First-principles data

Crystal  System  Functional  Result
CuPt-ordered GaP0.5As0.5  -  GFN1-xTB (tight binding)  volume 23 Å³ per atom
InSe  sheet  PBE0@PBE  computed smallest direct gap 3.404 eV